Calculated properties

crystal  symmetry  case  method  remark  result
single Cs atom on suspended single-layer 1T-HfS$_{2}$ with one V_S in the top face  -  -  rev-vdW-DF2 on r2SCAN+rVV10 geometries  the same calculation in r2SCAN+rVV10 missed its lab check  E$_{sheet}$ + E$_{free}$ atom − E$_{sheet}$+atom at the most stable site 2.63 eV; energy of the lowest-energy site referenced to the adatom on the pristine sheet 0.22 eV
Ru  P6$_{3}$/mmc  Si_Ru-O_i pair, 96-atom host supercell  r2SCAN  not checked against measurements  binding energy E$_{b}$ in the most energetically favorable arrangement identified (positive values indicate attraction) 1.323 eV